Crystal  Case  Theory  Remark  Result
amorphous SiO2 with 4.1 OH per nm²  Si atom (in a molecule with no bond to the surface; bonded to N and 3 C) of intact adsorbed SiMe3(NMe2), coverage 0.69 per nm²  r2SCAN ΔSCF on r2SCAN+rVV10 geometries  its lab check passed, but had no case like this; one small patch, and a learned potential made the glass; the surface is metastable, as it has a lower form  core-level Si 2p3/2 binding energy (from the vacuum level of the adsorbate-free surface, calibrated to one measured line) 105.99 eV; core-level Si 2p3/2 binding-energy shift (relative to the substrate's own line) -2.87 eV; initial-state part of the Si 2p3/2 shift (relative to the substrate's own line) -2.49 eV; final-state (screening) part of the Si 2p3/2 shift (relative to the substrate's own line) -0.38 eV
bare Si(100), with buckled dimers (p(2×2))  surface Si atom (bonded to 3 Si, and to O of the adsorbate; 0.3 Å below the adsorbate-free surface's top heavy atom) beside intact adsorbed Co(CO)3(NO), coverage 0.85 per nm²  r2SCAN ΔSCF on r2SCAN+rVV10 geometries  its lab check passed, but had no case like this  core-level Si 2p3/2 binding energy (from the vacuum level of the adsorbate-free surface, calibrated to one measured line) 104.97 eV; core-level Si 2p3/2 binding-energy shift (relative to the substrate's own line) 0.73 eV; initial-state part of the Si 2p3/2 shift (relative to the substrate's own line) 0.58 eV; final-state (screening) part of the Si 2p3/2 shift (relative to the substrate's own line) 0.15 eV
aminated monoclinic HfO2(001) slab with 3.8 NH2 and 3.8 OH per nm², both in bridge sites  Si atom (in C3H9Si; bonded to 3 C, and to N of the surface) of reacted SiMe3Cl (split into C3H9Si (on N) and Cl (on Hf)), coverage 0.95 × 10¹⁴ cm⁻²  r2SCAN ΔSCF on r2SCAN+rVV10 geometries  its lab check passed, but had no case like this; the surface is metastable, as it has a lower form; other products may be lower  core-level Si 2p3/2 binding energy (from the vacuum level of the adsorbate-free surface, calibrated to one measured line) 105.51 eV
hydrogen-passivated Si0.5Ge0.5(100)-2×1 surface (one H on each dimer atom)  surface Si atom (bonded to 2 Si and Ge, and to F of the adsorbate; 2.9 Å below the adsorbate-free surface's top heavy atom) beside reacted ClF3 (split into Cl (on Si) and 3 × F (on Si)), coverage 0.82 × 10¹⁴ cm⁻²  r2SCAN ΔSCF on r2SCAN+rVV10 geometries  one random arrangement of the alloy; other products may be lower  core-level Si 2p3/2 binding energy (from the vacuum level of the adsorbate-free surface, calibrated to one measured line) 104.99 eV; core-level Si 2p3/2 binding-energy shift (relative to the substrate's own line) 1.04 eV; initial-state part of the Si 2p3/2 shift (relative to the substrate's own line) 0.68 eV; final-state (screening) part of the Si 2p3/2 shift (relative to the substrate's own line) 0.36 eV